First-principles data

aqueous [TiF(H2O)5]³⁺, octahedral, singlet | ωB97M-V/SMD//B3LYP-D4 with no outer waters | Wiberg bond order from Ti to F: 1.02 | lowest Wiberg bond order from Ti to water: 0.45 | highest Wiberg bond order from Ti to water: 0.56